DFT results

At the B1WC level, SnSi3 (Pmmn) (-1.5% equibiaxial strain in (010)) shows a theoretical minimum vertical band gap of 0.942 eV, an E_strained − E_unstrained of 6.019 meV per atom and an average of the two in-plane principal stresses (tension taken as positive) of -2.699 GPa.
According to hybrid DFT (HSE06), ScAuTe2 (R-3m) has a theoretical energy band gap of 1.11 eV.
At the HSE03 level, InGa3BBi5 (R3m) shows a theoretical energy band gap of 0.00 eV.
According to DFT (PBEsol), In3SiCN3 (Pm) (remark: doubtful) has a direction-averaged optical dielectric constant of 7.951 and a zero-frequency electronic refractive index (directional average) of 2.820.
According to GW (G₀W₀@r2SCAN), wurtzite MgSe (P63mc) (+2.4% biaxial strain in the (10-10) plane) has a theoretical energy band gap of 4.29 eV. Experiment gives unstrained MgSe (zinc blende, F-43m) a band gap of 4.05 eV (300 K).
According to DFT (LDA), NiCu (I41/amd) (at the lattice parameters of AuCu) has a theoretical energy band gap of 0.00 eV.
At the vdW-DF-C09 level, Hg5SSe4 (I4/mmm) shows a cell volume per atom of 21.9 Å^3/atom.
According to DFT (PBEsol), Ti5Ru4Al (P4/mmm) has an electronic DOS in a window of about ±0.2 eV centered on the Fermi energy of 0.485 states/eV per atom, a Voigt–Reuss–Hill shear modulus of 96.62 GPa, a Hill Young's modulus EH of 249.2 GPa, an elastic stiffness c11 of 368.9 GPa, an elastic stiffness c12 of 115.5 GPa and an elastic stiffness c13 of 141.4 GPa.
According to DFT (PBEsol), Ga7AlAs7Bi (R3m) (remark: doubtful; metallic, and in good metals electrons carry most of the heat; the lattice part leaves out scattering by electrons, so may be too high) has a lattice thermal conductivity parallel to c (300 K) of 1.875 W/mK.
At the hybrid DFT (HSE06) level, Ga2AlBN4 (R3m) shows a theoretical energy band gap of 4.11 eV.
At the rVV10 level, Ti2ZrS4Se2 (P3m1) (-1% equibiaxial strain in (0001)) shows an electronic DOS in a window of about ±0.2 eV centered on the Fermi energy of 0.223 states/eV per atom, an E_strained − E_unstrained of 1.849 meV per atom and an average of the two in-plane principal stresses (tension taken as positive) of -1.417 GPa.
At the DFT (LDA) level, Mg2Au4SeS7 (P1) (remark: doubtful: it includes the strain energy of another functional's geometry) shows an enthalpy of formation of -0.51 eV/atom.